Computed values

Crystal & Space group & Case & Method & Relative change in the (0001) interplanar spacing [%] \\
\hline
Cu-Sn compound CuSn & #191 & -1.2% (0001) biaxial strain & GGA-PBEsol & 1.841 \\
ordered Ge$_{0.4}$Si$_{0.6}$ & #160 & -1.2% (0001) biaxial strain & GGA-PBE & 0.455 \\